Computed values

orthorhombic barium aluminum germanide Ba7Al4Ge9 (Fmm2)
functional: r2SCAN meta-GGA
rigidity modulus: 29 GPa
Young's modulus E: 71 GPa

tetragonal intermetallic Cr8Tc (I4/mmm)
functional: r2SCAN meta-GGA
rigidity modulus: 120 GPa
Young's modulus E: 276 GPa

orthorhombic magnesium heptaboride (MgB7) (Imma)
functional: r2SCAN meta-GGA
rigidity modulus: 195 GPa
Young's modulus E: 435 GPa

orthorhombic yttrium palladium germanide YPdGe2 (Immm)
functional: r2SCAN meta-GGA
rigidity modulus: 50 GPa
Young's modulus E: 129 GPa

cubic intermetallic FeBe3 (Pm-3m)
functional: r2SCAN meta-GGA
rigidity modulus: 114 GPa
Young's modulus E: 275 GPa

triclinic lithium cobalt oxide LiCo8O16 (P-1)
functional: r²SCAN+U+rVV10
rigidity modulus: 45 GPa
Young's modulus E: 114 GPa

SrV2O6 (Pbcn)
functional: r2SCAN meta-GGA
rigidity modulus: 47 GPa
Young's modulus E: 123 GPa

orthorhombic strontium copper scandium telluride SrCuScTe3 (Cmcm)
functional: r2SCAN meta-GGA
rigidity modulus: 19 GPa
Young's modulus E: 49 GPa

Ca2BiF (P21/c)
functional: r²SCAN+rVV10
rigidity modulus: 25 GPa
Young's modulus E: 63 GPa

monoclinic scandium zirconium oxide Sc3ZrO (Cm)
functional: r2SCAN meta-GGA
rigidity modulus: 49 GPa
Young's modulus E: 124 GPa

monoclinic scandium titanium oxide Sc2Ti2O7 (C2/m)
functional: r2SCAN meta-GGA
rigidity modulus: 52 GPa
Young's modulus E: 139 GPa

monoclinic hexaindium heptasulfide (In6S7) (P21/m)
functional: r2SCAN meta-GGA
rigidity modulus: 22 GPa
Young's modulus E: 57 GPa

tetragonal silver cadmium aluminum telluride AgCdAlTe3 (I-42d)
functional: r²SCAN+rVV10
rigidity modulus: 16 GPa
Young's modulus E: 42 GPa

SrCaPb (Pnma)
functional: r2SCAN meta-GGA
rigidity modulus: 20 GPa
Young's modulus E: 50 GPa

NaBO2 (R-3c)
functional: r2SCAN meta-GGA
rigidity modulus: 23 GPa
Young's modulus E: 60 GPa

tetragonal intermetallic SnBi (I-4m2)
functional: r²SCAN+rVV10
rigidity modulus: 15 GPa
Young's modulus E: 42 GPa

HfOS (P213)
functional: r²SCAN+rVV10
rigidity modulus: 66 GPa
Young's modulus E: 173 GPa

HfTiInN (P-3m1)
functional: r2SCAN meta-GGA
rigidity modulus: 100 GPa
Young's modulus E: 246 GPa

Ba3Lu2O5Te (P4/mmm)
functional: r2SCAN meta-GGA
rigidity modulus: 42 GPa
Young's modulus E: 106 GPa

CsCl-type GdAu
functional: r2SCAN meta-GGA
rigidity modulus: 32 GPa
Young's modulus E: 85 GPa

orthorhombic cobalt rhodium arsenide CoRhAs (Pnma)
functional: r2SCAN meta-GGA
rigidity modulus: 63 GPa
Young's modulus E: 172 GPa

orthorhombic yttrium gallium telluride Y3GaTe2 (Immm)
functional: r2SCAN meta-GGA
rigidity modulus: 35 GPa
Young's modulus E: 89 GPa

rhombohedral calcium copper silicide Ca2CuSi (R3m)
functional: r2SCAN meta-GGA
rigidity modulus: 16 GPa
Young's modulus E: 42 GPa

Y3In2Ga3O12 garnet
functional: r2SCAN meta-GGA
rigidity modulus: 73 GPa
Young's modulus E: 191 GPa